Simulation summary

palladium monosilicide (space group #62), unsupported nanowire of diameter 0.45 nm with its axis along [100], made, 6 atoms per unit cell, composition Pd3Si3, T = 300 K, transport along the wire axis by RPBE on rescaled r2SCAN geometries (remark: not checked against measurements; partly reconstructed from the ideal cut; gapped, so only thermal carriers conduct and the value is very unsure) → ballistic conductance 0.0038 G₀, specific ballistic conductance Gb/A 0.0018 ×10¹⁵ S/m², ballistic G/A as a fraction of the bulk value 0.0031, electrical conductivity normalized to the bulk value for the same constant relaxation time 0.0008
protolytic elimination of H2 from GeH2(NH2)2 + NH3 to form GeH(NH2)3 in the gas phase by PBE0-D3(BJ)//ωB97X-D3(BJ) → enthalpy of reaction at 298 K -10.1 kJ/mol